First-principles data

When Ti2SbP in P63/mmc is calculated with r²SCAN, the average volume of titanium atoms by Bader partitioning is 10.5 Å³, the average volume of antimony atoms by Bader partitioning is 28.8 Å³ and the average volume of phosphorus atoms by Bader partitioning is 22.3 Å³.
We ran r²SCAN on BaF in I-43m and found that its average volume of barium atoms by Bader partitioning is 52.0 Å³ and its average volume of fluorine atoms by Bader partitioning is 16.3 Å³.
When Au2SbSe in Cm is calculated with r²SCAN, the average volume of gold atoms by Bader partitioning is 23.3 Å³, the average volume of antimony atoms by Bader partitioning is 24.8 Å³ and the average volume of selenium atoms by Bader partitioning is 25.5 Å³.
We ran r²SCAN on Ca4AgCd3 in R-3m and found that its average volume of calcium atoms by Bader partitioning is 15.8 Å³, its average volume of silver atoms by Bader partitioning is 37.7 Å³ and its average volume of cadmium atoms by Bader partitioning is 38.7 Å³.
We ran r²SCAN on protoenstatite (MgSiO3) and found that its average volume of magnesium atoms by Bader partitioning is 4.8 Å³, its average volume of silicon atoms by Bader partitioning is 2.8 Å³ and its average volume of oxygen atoms by Bader partitioning is 15.4 Å³.
We ran r²SCAN+rVV10 on Ca3P in Pnma and found that its average volume of calcium atoms by Bader partitioning is 20.1 Å³ and its average volume of phosphorus atoms by Bader partitioning is 43.5 Å³.
We ran r²SCAN+rVV10 on C13H13ClN2O in P-1 and found that its average volume of carbon atoms by Bader partitioning is 10.2 Å³, its average volume of hydrogen atoms by Bader partitioning is 4.8 Å³, its average volume of oxygen atoms by Bader partitioning is 19.8 Å³, its average volume of nitrogen atoms by Bader partitioning is 14.9 Å³ and its average volume of chlorine atoms by Bader partitioning is 33.7 Å³.
We ran r²SCAN+rVV10 on Ba2MnTe2F2 in P-4m2 and found that its average volume of barium atoms by Bader partitioning is 25.4 Å³, its average volume of manganese atoms by Bader partitioning is 16.6 Å³, its average volume of tellurium atoms by Bader partitioning is 45.7 Å³ and its average volume of fluorine atoms by Bader partitioning is 15.0 Å³.
We ran r²SCAN on Sc3ZrN3 in I-43m and found that its average volume of scandium atoms by Bader partitioning is 10.0 Å³, its average volume of zirconium atoms by Bader partitioning is 20.6 Å³ and its average volume of nitrogen atoms by Bader partitioning is 14.1 Å³.
We ran r²SCAN on GdIrGe in Pnma and found that its average volume of gadolinium atoms by Bader partitioning is 16.6 Å³, its average volume of iridium atoms by Bader partitioning is 23.5 Å³ and its average volume of germanium atoms by Bader partitioning is 17.0 Å³.
We ran r²SCAN on Ti2Ta3Al3 in Pmmm and found that its average volume of titanium atoms by Bader partitioning is 11.3 Å³, its average volume of tantalum atoms by Bader partitioning is 21.0 Å³ and its average volume of aluminum atoms by Bader partitioning is 16.0 Å³.
When CuFe2Ti3(PO4)6 in P1 is calculated with r²SCAN+U, the average volume of copper atoms by Bader partitioning is 8.7 Å³, the average volume of iron atoms by Bader partitioning is 11.0 Å³, the average volume of titanium atoms by Bader partitioning is 6.8 Å³, the average volume of phosphorus atoms by Bader partitioning is 2.8 Å³ and the average volume of oxygen atoms by Bader partitioning is 15.2 Å³.